Simulation summary

Ti₄NiBe [P4/mmm], element: Be by PET-OMat, harmonic (on a structure that the potential relaxed and DFT didn't) -> lowest Γ-point optical phonon frequency from a machine-learned potential (negative if imaginary) 118 cm⁻¹, ω_max(Γ) (MLIP, no LO-TO splitting) 443 cm⁻¹, phonon ω_min over cell-doubling q (ML potential, < 0 if imaginary) 60 cm⁻¹, imaginary soft-mode frequency from an ML potential (most negative value, 0 if none) 0 cm⁻¹, phonon ω_max (MLIP) 462 cm⁻¹, ⟨ω_ph⟩ (ML potential) 222 cm⁻¹